non-crystalline InGaZnO$_{4}$ formed by cooling at 270 kelvin per picosecond, O atom (bonded to 4 Zn; 3.75 Å from the defect) at an O vacancy holding two H (charge 0; as two H on metals; the missing O was bonded to 1 In, 1 Ga and 2 Zn; nearest metals Ga at 1.9 Å, Zn at 2.1 Å, Zn at 3.1 Å, In at 3.3 Å and In at 3.4 Å)
functional: r2SCAN
remark: such values missed their lab check; a learned potential made the glass; includes a lasting rearrangement of the glass
C_Q(¹⁷O): -2.20 MHz
EFG asymmetry parameter η: 0.15